Computed values

[r2SCAN+rVV10] trigonal CuAs2Se (P3m1): Cu 3d partial density of states at the Fermi level per eV per Cu atom = 0.37, As 4s partial density of states at the Fermi level per eV per As atom = 0.039, As 4p partial density of states at the Fermi level per eV per As atom = 0.16, Se 4p partial density of states at the Fermi level per eV per Se atom = 0.69
[DFT (r2SCAN)] monoclinic ZrAu9 (C2/m): reflectivity for light of wavelength 450 nm = 58 %, reflectivity for light of wavelength 550 nm = 58 %, reflectivity for light of wavelength 633 nm = 61 %, reflectivity for light of wavelength 650 nm = 62 %
[DFT (r2SCAN)] hexagonal EuCu2Ga3 (P6/mmm): main component Vzz of the EFG tensor at Eu = 7.59 ×10²¹ V/m², asymmetry parameter η of the Eu EFG tensor = 0.00, Eu quadrupolar coupling constant CQ (absolute value) = 166 MHz, highest Eu NQR frequency = 49.7 MHz, main component Vzz of the EFG tensor at Cu = -0.57 ×10²¹ V/m², asymmetry parameter η of the Cu EFG tensor = 0.00
[DFT (r2SCAN)] trigonal La2Rh12Sb7 (P-3): per-atom electron population of the occupied La(5d) states = 2.2, DOS-weighted average of E − EF over occupied La 5d states = -2.85 eV, per-atom electron population of the occupied La(4f) states = 0.2, DOS-weighted average of E − EF over occupied La 4f states = -1.97 eV, per-atom electron population of the occupied Rh(4d) states = 8.5, DOS-weighted average of E − EF over occupied Rh 4d states = -2.54 eV
[r2SCAN+rVV10] monoclinic LaErPdTe3 (P2_1/m): V/N = 28.6 A^3/atom
[r2SCAN+U+rVV10] TlMnBr2Cl (P4/mmm): average Bader volume of Tl = 32.5 Å³, average Bader volume of Mn = 11.3 Å³, average Bader volume of Br = 33.3 Å³, average Bader volume of Cl = 28.4 Å³
[r2SCAN+U] orthorhombic ZnFeSiO4 (Cmcm): c-axis electron effective mass = 0.32 m₀, me* along b = 0.41 m₀, a-axis electron effective mass = 0.44 m₀
[r2SCAN+rVV10] C13H14Cl2N2Pb (P21/m): conduction-band effective mass = 2.10 m₀
[DFT (r2SCAN)] tetragonal Zr6PdPt (I4/mmm): main component Vzz of the EFG tensor at Pd = -7.44 ×10²¹ V/m², asymmetry parameter η of the Pd EFG tensor = 0.00, Pd quadrupolar coupling constant CQ (absolute value) = 119 MHz, highest Pd NQR frequency = 35.6 MHz
[DFT (r2SCAN)] Cm2Rh3Cu (R-3m): abs(ms) on Cm (SOC) = 6.60 Bohr magnetons
[hybrid DFT (HSE06)] monoclinic SbP3Se9 (Cc): calculated smallest direct band-gap energy Eg,dir = 1.90 eV, calculated Eg (with SOC) = 1.75 eV, calculated minimum direct band gap with spin-orbit coupling = 1.84 eV
[DFT (r2SCAN)] hexagonal ScPt3Al2 (P6_3/mmc) (remark: metallic, and in good metals electrons carry most of the heat): Pugh's ratio B/G = 2.17, longitudinal wave velocity = 4.84 km s⁻¹, shear-wave speed cs = 2.59 km s⁻¹, average sound velocity = 2.89 km s⁻¹, Debye temperature = 342 K, minimum lattice thermal conductivity κ_min = 0.88 W/m-K